Calculated properties

CuAl3Se5 (P1)
functional: r²SCAN shifted to the HSE06 gap
photon energy hν at the 1 per micron onset of direct absorption: 2.96 eV
calculated offset of the absorption onset above the band gap: 0.15 eV
photon energy hν at the 10 per micron onset of direct absorption: 3.62 eV
direct-transition absorption coefficient α(589 nm): 0.00 per μm
maximum theoretical PV efficiency for a 0.5-micrometer-thick absorber (direct absorption only): 5.2 %

Fe13O14 (R-3)
functional: r²SCAN+U
logarithmic derivative of the magnetic moment with respect to volume: 0.10
bulk modulus (K): 173 GPa

K2TiO3 (Cmcm)
functional: r2SCAN
⟨q_Bader⟩(K): 0.84 e
⟨q_Bader⟩(Ti): 2.21 e
⟨q_Bader⟩(O): -1.30 e

CeCd2MnO6 (P21/c)
functional: r²SCAN+U
largest magnetic moment from the spin density integrated over an atomic sphere: 2.65 μB
average spin splitting in the highest 1 eV of occupied states: 0.025 eV
splitting between spin-up and spin-down bands averaged over the bottom 1 eV of empty states: 0.010 eV
ΔE (lowest non-altermagnetic order minus lowest altermagnetic order): 0.3 meV per magnetic atom

Ba(SCN)Cl·H2O (Pnma)
functional: r²SCAN+rVV10
2p orbital population per N atom (occupied states): 3.8
occupied N 2p band centre relative to the VBM: -2.63 eV
1s orbital population per H atom (occupied states): 0.4
occupied H 1s band centre relative to the VBM: -6.81 eV
3p orbital population per S atom (occupied states): 4.4
occupied S 3p band centre relative to the VBM: -1.54 eV

Rb2SiTe3 (C2/m)
functional: HSE06
calculated band-gap energy: 1.55 eV

LiLa2Rh4P3 (P-4m2)
functional: r2SCAN
electronic density of states at the Fermi level N(EF): 0.33 per eV per atom

Sc4CuGaO (Cmcm)
functional: r2SCAN
magnitude of the Ga quadrupole coupling constant: 4.03 MHz
highest-frequency Ga NQR line: 2.04 MHz
main component Vzz of the EFG tensor at O: 2.69 ×10²¹ V/m²
EFG asymmetry parameter η at the O site: 0.03
magnitude of the O quadrupole coupling constant: 1.66 MHz
highest-frequency O NQR line: 0.499 MHz

Cs3SbS4 (Pnma)
functional: r2SCAN
band gap Eg neglecting spin-orbit coupling (r2SCAN): 2.72 eV

MgMnSbO6 (P-31c)
functional: r²SCAN+U
3d orbital population per Mn atom (occupied states): 4.7
barycentre of the filled part of the Mn 3d band referenced to the Fermi energy: -4.04 eV
5s orbital population per Sb atom (occupied states): 0.7
barycentre of the filled part of the Sb 5s band referenced to the Fermi energy: -7.91 eV
5p orbital population per Sb atom (occupied states): 1.0
barycentre of the filled part of the Sb 5p band referenced to the Fermi energy: -4.72 eV

Co5Mn3O16 (Cm)
functional: r²SCAN+U
mh* (∥ b): 4.6 m_e
effective mass of holes in a direction inclined at 14° to [101]: 34 m_e

HfNbMoAl (F-43m)
functional: r2SCAN
bare plasma frequency ωpl: 1.23 eV
rms band velocity at the Fermi level: 3.46 ×10⁵ m/s
ρλ: 126 ×10⁻¹⁶ Ω m²

Bi3Mn2Sb3O14 (R-3m)
functional: HSE06
calculated smallest direct band-gap energy Eg,dir: 2.87 eV
calculated band gap with SOC: 2.29 eV

KSbO2 (C2/c)
functional: r2SCAN
electron DOS effective mass: 0.66 m_e
300 K effective density of conduction-band states NC: 1.4e+19 cm⁻³
ΔE to next CB: 1.63 eV
effective mass of holes: 2.1 m_e
hole DOS effective mass: 4.6 m_e
effective density of states for holes at T = 300 K: 2.5e+20 cm⁻³

Nd3InS6 (Pnnm)
functional: r²SCAN shifted to the HSE06 gap
n(0): 2.66
high-frequency dielectric constant: 7.07
index of refraction n for 589 nm light: 2.90
birefringence in the long-wavelength limit: 0.060
589 nm birefringence: 0.126
photon energy hν at the 1 per micron onset of direct absorption: 2.30 eV

ordered Ba0.375Sr0.125Ca0.5 (Pmn21)
functional: r2SCAN
resistivity × MFP, worst axis: 226 ×10⁻¹⁶ Ω m²
degree of spin polarization of the current: 91 %

HoMoO4Cl (C2/m)
functional: r²SCAN shifted to the HSE06 gap
n (E ∥ b, λ = 589 nm): 1.92
nc(589 nm): 2.04
refractive index at 589 nm normal to the bc plane: 2.05

Sr2IrO3 (Immm)
functional: r2SCAN
⟨q_Bader⟩(Sr): 1.56 e
⟨q_Bader⟩(Ir): 0.75 e
⟨q_Bader⟩(O): -1.29 e

Mg5Al2 (C2/m)
functional: r2SCAN
real part of the dielectric constant at a wavelength of 633 nm: -36
Im(ε) at 633 nm: 18

MgSO4·4H2O (P21/c)
functional: HSE06
calculated band-gap energy: 7.42 eV

C12H17NO3 (P-1)
functional: r²SCAN + spin-orbit coupling
VB spin splitting: 0.00 meV
valence-band spin-splitting constant: 0.00 eV Å
spin splitting ΔCB: 0.00 meV
spin-splitting coefficient α for conduction electrons: 0.00 eV Å

RbKZn2Sb2 (P-3m1)
functional: r²SCAN+rVV10 shifted to the HSE06 gap
index of refraction at 589 nm for light polarized perpendicular to the c-axis: 3.65
nc(589 nm): 2.52

ScTaAg (P4/nmm)
functional: r2SCAN
unscreened Drude plasma frequency ħω_p: 3.59 eV
ħω of the lowest plasmon: 11.78 eV
solar absorptance at zero transmittance: 46 %
visible light transmittance of a 10 nm film: 22 %
hyperbolic bandwidth: 0.00 eV
interband ε2 averaged over 800–2500 nm: 25

FrKH2 (R-3m)
functional: r²SCAN+rVV10
⟨q_Bader⟩(Fr): 0.74 e
⟨q_Bader⟩(K): 0.80 e
⟨q_Bader⟩(H): -0.77 e

NaAgAl2S4 (I-42m)
functional: r2SCAN
electron DOS effective mass: 0.30 m_e
300 K effective density of conduction-band states NC: 4.1e+18 cm⁻³
ΔE to next CB: 0.80 eV
effective mass of holes: 1.7 m_e
hole DOS effective mass: 7.4 m_e
effective density of states for holes at T = 300 K: 5e+20 cm⁻³

C10H8CdClN3O2 (P-1)
functional: r²SCAN+rVV10
band gap pressure coefficient: -122 meV/GPa
calculated hydrostatic deformation potential of the gap (dE_g/dlnV): 1.27 eV
calculated hydrostatic deformation potential of the lowest direct gap (dE/d ln V): 1.07 eV
bulk modulus (K): 10.4 GPa

ZnBeSi2N4 (I-4)
functional: r2SCAN
3d orbital population per Zn atom (occupied states): 9.9
occupied Zn 3d band centre relative to the VBM: -4.93 eV
3p orbital population per Si atom (occupied states): 1.1
occupied Si 3p band centre relative to the VBM: -4.55 eV
2p orbital population per N atom (occupied states): 4.5
occupied N 2p band centre relative to the VBM: -3.14 eV

Ni5Te4 (I4/m)
functional: r2SCAN
elastic stiffness C11: 89.4 GPa
elastic stiffness C12: 66.1 GPa
elastic stiffness C13: 50.3 GPa
elastic stiffness C33: 148 GPa
elastic stiffness C44: 26.6 GPa
elastic stiffness C66: 27.1 GPa

LaRh2AsP (P4/nmm)
functional: r2SCAN
electronic density of states at the Fermi level N(EF): 0.48 per eV per atom

ZrRhPtCu (Pmmm)
functional: r2SCAN
main component Vzz of the EFG tensor at Zr: 2.36 ×10²¹ V/m²
EFG asymmetry parameter η at the Zr site: 0.56
magnitude of the Zr quadrupole coupling constant: 10.0 MHz
highest-frequency Zr NQR line: 2.85 MHz
main component Vzz of the EFG tensor at Rh: -9.70 ×10²¹ V/m²
EFG asymmetry parameter η at the Rh site: 0.70

KGaPo2 (I4/mcm)
functional: r²SCAN+rVV10
E_f: -0.64 eV atom⁻¹

Mn2CuGa4 (I4/mmm)
functional: r2SCAN
average atomic basin volume of manganese from Bader analysis: 12.4 Å^3
average atomic basin volume of copper from Bader analysis: 13.7 Å^3
average atomic basin volume of gallium from Bader analysis: 16.6 Å^3